DFT results

rev-vdW-DF2 run on Si(001)-(2×1) surface covered with adsorbed hydrogen, band of the Si-H stretch of SiH bonded to B and two Si (one mode per cell) at the reacting site after the step BH3(g) + H* → BH2* + H2(g) (at a surface Si atom), cell area 2.4 nm² (remark: not checked against measurements; the product may have lower forms) finished: infrared band strength per cell for out-of-plane polarisation = 10 km/mol
PBEsol on r2SCAN+rVV10 geometries run on unsupported 6-cation-layer Hf0.5Zr0.5O2 (001) slab cleaved from the monoclinic P21/c phase, hafnium and zirconium occupying alternate planes, 2 NH3 added to each face of the 27 Å² cell (remark: not checked against measurements) finished: γ_surf (mean of both faces, relative to the crystal and free NH3 at 0 K) = 0.3 J/m², relative energy ΔE taking the bulk m-phase (P21/c) and isolated NH3 at 0 K as zero = 85.2 meV per cation, energy of the parent bulk crystal relative to the bulk monoclinic (P21/c) phase = 0.1 meV per cation, integral adsorption energy per NH3, starting from the uncovered film (negative for exothermic uptake) = -1.089 eV
HSE06 run on 4H-CSi, B–O defect pair (B_C–O_i), most stable geometry for each charge state (remark: a charge isn't stable at this strain; not checked against measurements) finished: thermodynamic transition level ε(+2/+1) relative to the valence band maximum under +2% biaxial strain in the (001) plane = -0.119 eV, CTL (+2/+1) from the valence band edge at -1% strain, [100] uniaxial loading, most favourable orientation = -0.004 eV, CTL (+2/+1) from the valence band edge at +1% strain, [100] uniaxial loading, most favourable orientation = -0.008 eV
r2SCAN ΔSCF on r2SCAN+rVV10 geometries run on hydroxylated m-HfO2(-111) with terminal and bridging OH coverages of 2.3 and 2.3 nm⁻², O atom (in C12H27HfO3; bonded to C and Hf, and to Hf of the surface; one of 2 alike) of the adsorbed product of the step O-H* + Hf(OtBu)4 → O-Hf(OtBu)3* + tBuOH, coverage = 0.76/nm2 (remark: its lab check passed, but had no case like this; the product may have lower forms) finished: O 1s XPS binding energy referred to the vacuum level of the surface before adsorption and calibrated to a single measured peak = 536.52 eV, O 1s binding energy shift relative to the substrate peak = 1.32 eV, O 1s core-level shift excluding final-state screening, relative to the same line of the substrate = 0.82 eV, relaxation contribution to the O 1s chemical shift with respect to the substrate peak = 0.50 eV
ωB97M-V//PBE0-D3(BJ) run on gaseous TiF finished: multiplicity of the most stable spin state = 4
LAK run on platinum-electrode stack, Pt(111)/a-Al2O3/Pt(111), with one oxygen vacancy, in a-Al2O3, 9.0 Å from the outermost atomic plane of the electrode at interface 2, coordinated by 3 Al, 9.9×10¹³ cm⁻² (remark: one site in one model; the charge is unsure; run without spin) finished: defect charge state q at the Fermi level of the electrode = 2 e
rev-vdW-DF2 run on reaction Ni(tmeda)(CH3)Cl* + H* → Ni(tmeda)Cl* + CH4* on Al/Ni-terminated NiAl(110), tmeda: tetramethylethylenediamine (remark: this method missed its lab check; a bond is so stretched that an adsorbate may be little more than its pieces; a lower minimum lies just before the saddle; the top lies below the separated reactants or products) finished: E_act vs. separately adsorbed reactants = -0.11 eV
ωB97M-V//ωB97X-D3(BJ) run on loss of neutral CO from MnCl(CO)4⁻ to form MnCl(CO)3⁻ in the gas phase (remark: not checked against measurements; the double hybrid and the other functionals disagree) finished: 0 K dissociation energy = 1.09 eV